DFT results

r²SCAN+rVV10 run on methylated amorphous SiO2 (a model of SiOCH), with 2.8 Si-CH3 and 1.4 OH per nm², reaction [C4H9O3P]H* + Ru(EtCp)2 → [C4H9O3P]Ru(EtCp)* + EtCpH (Ru(EtCp)2 = bis(ethylcyclopentadienyl)ruthenium) at a full inhibitor layer of butylphosphonic acid (bound by BuPO3H2 + OH* → PC4H10O3* + H2O; 0.7 per nm²), 1.45 nm² cell (remark: not checked against measurements; one patch of a glass that a learned potential made; the slab may have a lower form) finished: E_TS relative to the separated reactants = 1.18 eV, ΔE‡ (from the adsorbed state) = 2.08 eV, reaction energy to the adsorbed products, relative to the separated reactants = 0.16 eV, reaction energy from the separated reactants to the separated products = 1.54 eV